Simulation summary

Co₂AlGe in No. 123, neutral Ge vacancy defect (Vac_Ge), 32 atoms/cell | HSEsol | DOS near EF (about ±0.4 eV) 0.282 states/eV per atom
Cu₁₀Hg₄AlGa in No. 65 | LDA+SOC | DOS near EF (about ±0.4 eV) 0.237 states/eV per atom
Ba2Au4Ga3Sn in P-4m2, neutral Au vacancy (site 3 of 3), 30-atom cell | r2SCAN+SOC | DOS near EF (about ±0.4 eV) 0.478 states/eV per atom
Pb₃Sn₂HgTe₆ in No. 6 | r2SCAN (remark: doubtful: the average over energy may be far from the value at the Fermi level itself, and can even change the other way) | DOS near EF (about ±0.4 eV) 0.194 states/eV per atom
Ba₂ZrRuO₆ in No. 225, neutral O vacancy defect (Vac_O), 30 atoms/cell | LDA | DOS near EF (about ±0.4 eV) 0.415 states/eV per atom | electron spin polarization in an energy window around EF -38.31 % | total spin magnetic moment of the cell 5.438 Bohr magnetons | largest local spin magnetic moment μ_spin 1.722 Bohr magnetons
Hf₃Si₂ in No. 127 | TM | DOS near EF (about ±0.4 eV) 0.663 states/eV per atom
Sn₃SiGe₄ in No. 38, neutral Ge vacancy defect (Vac_Ge) (site 3 of 3), 32 atoms/cell | vdW-DF-cx | DOS near EF (about ±0.4 eV) 0.238 states/eV per atom
SrIr₂GaSn in No. 67, Sb-for-Sn substitution (Sb_Sn), 1 of 6 replaced | vdW-DF | DOS near EF (about ±0.4 eV) 0.445 states/eV per atom
Pt₆ZnSb in No. 225, neutral Pt vacancy defect (Vac_Pt), 32 atoms/cell | HISS | DOS near EF (about ±0.4 eV) 0.376 states/eV per atom
TiPd₃Zn₂ in No. 123, neutral Ti-on-Zn antisite defect (Ti_Zn), 24 atoms/cell | r2SCAN | DOS near EF (about ±0.4 eV) 0.511 states/eV per atom | electron spin polarization in an energy window around EF 17.77 % | total spin magnetic moment of the cell 3.551 Bohr magnetons | largest local spin magnetic moment μ_spin 0.784 Bohr magnetons
Ti₂VCN₂ in No. 139, Mo-for-vanadium substitution (Mo_V), 1 of 5 replaced | HSE06 | DOS near EF (about ±0.4 eV) 0.289 states/eV per atom
CaMgLa₄Se₃S₃ in No. 10 | HSE06 | DOS near EF (about ±0.4 eV) 0.272 states/eV per atom
CuZnBi in No. 216, Te-for-Bi substitution (Te_Bi), 12.5% Te substitution | WC | DOS near EF (about ±0.4 eV) 0.320 states/eV per atom
Ag3GaBi3S8 in R-3m, neutral Bi vacancy, 30-atom cell | LDA | DOS near EF (about ±0.4 eV) 0.496 states/eV per atom
Zr₃AlN in No. 63 | OFR2 | DOS near EF (about ±0.4 eV) 0.593 states/eV per atom
Si7C4Ge3 in P1, neutral C vacancy (site 2 of 4), 28-atom cell | PBEsol | DOS near EF (about ±0.4 eV) 0.174 states/eV per atom
Zr6CoGa2 in P-62m | MS-B86bl | DOS near EF (about ±0.4 eV) 1.080 states/eV per atom
Ca₄RhPd₃ in No. 123, neutral Rh-on-Pd antisite defect (Rh_Pd) (site 1 of 3), 32 atoms/cell | r2SCAN | DOS near EF (about ±0.4 eV) 0.384 states/eV per atom
linzhiite (FeSi₂), Ti-for-Si substitution (Ti_Si), 1 of 16 replaced | PBEsol | DOS near EF (about ±0.4 eV) 0.436 states/eV per atom
Cr₃Al in No. 223, Sn-for-Al substitution (Sn_Al), 1 of 8 replaced | r2SCAN | DOS near EF (about ±0.4 eV) 0.665 states/eV per atom
T2-Ta5B2Si in I4/mcm, neutral B interstitial, 32-atom cell | SCAN+rVV10 | DOS near EF (about ±0.4 eV) 0.284 states/eV per atom
Y₂PtZn₃ in No. 25, Cd-for-Zn substitution (Cd_Zn) (next to 2 Pt and 1 Zn), 1 of 24 replaced | HSE06 | DOS near EF (about ±0.4 eV) 0.516 states/eV per atom
V₂NbMoS₈ in No. 44, Ti-for-vanadium substitution (Ti_V), 1 of 4 replaced | PBEsol | DOS near EF (about ±0.4 eV) 0.488 states/eV per atom | electron spin polarization in an energy window around EF 15.76 % | total spin magnetic moment of the cell 3.157 Bohr magnetons | largest local spin magnetic moment μ_spin 1.142 Bohr magnetons
Sc₅Ir₆Sn in No. 12 | HSE06 | DOS near EF (about ±0.4 eV) 0.220 states/eV per atom